Calculated properties

Task: estimate the HSE06 result for Hf on the vanadium site in D022 vanadium trialuminide (1 in 9).
Answer: density of states within about 0.4 eV of the Fermi energy 0.207 states/eV per atom

Task: estimate the PET-MAD-S 1.6 (machine-learned potential) result for Cu₂GaBS₄ in Ama2.
Answer: bulk modulus B 87 GPa

Q: What does GGA-PBEsol give for As substituting for S (site 2 of 7) in TiSn3S7Te in P3m1 (1 in 21)?
A: The density of states within about 0.4 eV of the Fermi energy is 0.349 states/eV per atom.

Task: estimate the WC result for Ge on the C site in aluminum monoxycarbide in P-4m2 (1 in 8).
Answer: calculated ε(lowest unoccupied) − ε(highest occupied) 0.044 eV

Task: estimate the PET-MAD-S 1.6 (machine-learned potential) result for a neutral Si-site vacancy (site 1 of 2) in Sn₃Ge₃Si in P1 (42-atom cell, from the pure elements).
Answer: ΔE_f 1.7 eV

Q: What does GGA-PBEsol give for AlGa₃P₂Sb₂ in Pm?
A: The mean atomic volume is 24 A^3/atom.

Q: What does GGA-PBEsol give for LaCoPdP₂ in P4/nmm?
A: The bulk modulus B is 157 GPa.

Q: What does MACE-MPA-0 (machine-learned potential) give for a (0 0 1)-oriented surface of Sr₄CaO₅ in I4/m (5.1 Å film)?
A: The surface energy γ is 0.5 J/m^2.

Q: What does MS-PBEl give for W₄Te₃S₅ in Pm?
A: The density of states within about 0.4 eV of the Fermi energy is 0.244 states/eV per atom.

Q: What does GGA-PBEsol give for a neutral Rh-site vacancy (site 3 of 3) in Rh₅Ni₂ in I4/mmm (35-atom cell) (remark: doubtful)?
A: The cell spin magnetic moment is 6.848 μB.

Q: What does TM give for Zn substituting for In in Mg4Pt2InAl in P-6m2 (1 in 4) (remark: doubtful: it includes the strain energy of another functional's geometry)?
A: The substitution energy is 0.0 eV.

Task: estimate the LDA result for MnGe₂ in Fmmm.
Answer: density of states within about 0.4 eV of the Fermi energy 0.526 states/eV per atom, electron spin polarization in an energy window around E_F 50.05 %, largest single-site spin moment (m_max) 1.073 μB, magnetocrystalline anisotropy per atom (positive favours an easy axis over an easy plane) 0.008 meV/atom, magnetocrystalline anisotropy constant K (K > 0 for an easy axis) 0.100 MJ/m³ and orbital moment m_orb of the most strongly magnetic element 0.008 μB

Q: What does PET-OMat-S (machine-learned potential) give for a neutral In-on-Sb antisite (site 3 of 5) in In2Al4PSb5 in P1 (24-atom cell, from the pure elements)?
A: The ΔE_f is 1.9 eV.

Task: estimate the r2SCAN+D3(BJ)-ATM result for Al on the Ge site (4-fold site) in Sr₂ScIr₄Ge₃ in P-4m2 (1 in 12).
Answer: density of states within about 0.4 eV of the Fermi energy 0.379 states/eV per atom

Task: estimate the LDA result for a (1 1 0)-oriented surface of CrNiN₂ in I-42d (4.5 Å film).
Answer: calculated E_g 0.0 eV

Q: What does LDA give for a neutral Te vacancy (site 1 of 3) in a sheet of Mo2SeTe3 (36-atom cell, from the pure elements) (remark: doubtful: it includes the strain energy of another functional's geometry)?
A: The ΔE_f is 2.3 eV.

Task: estimate the HSE06 result for the (010) surface of SrZrO3 in C2/c (10.0 Å film).
Answer: surface energy γ 1.2 J/m^2

Q: What does GGA-PBEsol give for Zr2Ti3RuN6 in C2/m?
A: The heat of formation is -1.5 eV per atom.

Task: estimate the GGA-PBEsol result for a (11-20)-oriented surface of NiCuAl₂ in R3m (5.5 Å film).
Answer: calculated E_g 0.0 eV

Task: estimate the HISS result for a (1 1 0)-oriented surface of Ni₃CuAl₂ in P4/mmm (8.2 Å film) (remark: doubtful: it includes the strain energy of another functional's geometry).
Answer: surface energy γ 1.8 J/m^2

Task: estimate the r2SCAN+D3(BJ) result for alpha-strontium metasilicate.
Answer: calculated largest eigenvalue gap in the neighborhood of the Fermi level 5.374 eV and calculated ε(lowest unoccupied) − ε(highest occupied) 5.374 eV

Q: What does HSE06 give for neutral Ge on the Si site in HfGeSiN₄ in I2₁2₁2₁ (28-atom cell, from the pure elements) (remark: doubtful: it includes the strain energy of another functional's geometry)?
A: The ΔE_f is 2.6 eV.

Q: What does LDA give for Zr₆AgIn in Pm-3?
A: The density of states within about 0.4 eV of the Fermi energy is 1.007 states/eV per atom.

Q: What does HSE03 give for the (100) surface of HfTiB4 in I-4m2 (4.8 Å film)?
A: The calculated E_g is 0.0 eV.